formula & symmetry & theory & calculated band gap Eg [eV] \\
\hline
NaInPO4F & C2/c & DFT (r2SCAN) & 4.2 \\
RhCuO3 & Cmmm & hybrid DFT (HSE06) & 0.0 \\
ZrAg3TlTe4 & P-43m & r2SCAN+rVV10 & 1.8 \\
MnTiS3O12 & R3c & hybrid DFT (HSE06) & 2.9 \\